the TS of the protolysis RuF5(g) + N2H4(g) → Ru(NH2NH)F4(g) + HF(g) (quartet path) was studied in ωB97X-D3(BJ), where its r(Ru–F) for the bond being broken equals 2.11 Å, its Ru-F Mayer bond order (breaking bond) equals 0.35, its r(H–N) for the bond being broken equals 1.40 Å, its H-N Mayer bond order (breaking bond) equals 0.30, its forming Ru–N bond length equals 2.82 Å and its MBO(Ru···N) for the bond being formed equals 0.13.

the bimolecular gas-phase insertion step SiH2 + RuOF4 → RuO(SiH2F)F3 was studied in ωB97X-D3(BJ), where its bond length r(Ru–F) (reactant 1, reacting bond) equals 1.83 Å, its Mayer bond order of the reacting Ru-F bond in the first reactant equals 0.83 and its q_Hirshfeld(Ru) in the first reactant equals 1.00 e.

gaseous RuF(OH)⁻ (quartet, anion of: fluoro(hydroxo)ruthenium) was studied in ωB97X-D3(BJ), where its internuclear separation R(Ru–F) equals 1.960 Å, its internuclear separation R(Ru–O) equals 1.966 Å and its θ(F–Ru–O) equals 179 °.

Within ωB97X-D3(BJ), gaseous RuF(CO)4⁺ (singlet, cation of: tetracarbonylfluororuthenium) is found to have an internuclear separation R(Ru–F) of 1.903 Å, a shortest center-to-ligand Ru-C distance of 1.863 Å, a longest center-to-ligand Ru–C distance of 2.026 Å, a smallest ∠(C–Ru–C) of 87 °, a θ_max(C–Ru–C) of 173 ° and a min ∠C-Ru-F of 86 °.

gaseous RuFCl2 (name: dichlorofluororuthenium) was studied in ωB97X-D3(BJ), where its internuclear separation R(Ru–F) equals 1.848 Å, its shortest center-to-ligand Ru-Cl distance equals 2.170 Å, its longest center-to-ligand Ru–Cl distance equals 2.196 Å, its angle between two Ru–Cl bonds equals 103 °, its min ∠Cl-Ru-F equals 103 ° and its widest Cl–Ru–F angle equals 154 °.

Within ωB97X-D3(BJ), gaseous RuF4⁻ (quartet, anion of: ruthenium tetrafluoride) is found to have a centre-to-ligand Ru–F distance of 1.894 Å, a smallest ∠(F–Ru–F) of 90 ° and a θ_max(F–Ru–F) of 180 °.

the silyl-transfer reaction RuF5 + Si2H6 → Ru(SiH3)F4 + SiH3F in the gas phase was studied in ωB97X-D3(BJ), where its bond length r(Ru–F) (reactant 1, reacting bond) equals 1.83 Å, its Mayer bond order of the reacting Ru-F bond in the first reactant equals 0.89, its q_Hirshfeld(Ru) in the first reactant equals 1.02 e, its Si–Si distance of the second reactant's reacting bond equals 2.33 Å, its Mayer bond index of the reacting Si–Si bond of the second reactant equals 0.95 and its Hirshfeld partial charge on Si at the reaction site of the second reactant equals 0.2 e.

Within ωB97X-V, the transition state for gas-phase ligand exchange between RuOF4 and Al(CH3)3 to give RuO(CH3)F3 and Al(CH3)2F (reaction path with spin multiplicity 1) is found to have a r(Ru–F) for the bond being broken of 1.93 Å, a Ru-F Mayer bond order (breaking bond) of 0.58, a r(Al–C) for the bond being broken of 2.02 Å, an Al-C Mayer bond order (breaking bond) of 0.89, a forming Ru–C bond length of 3.00 Å and a MBO(Ru···C) for the bond being formed of 0.19.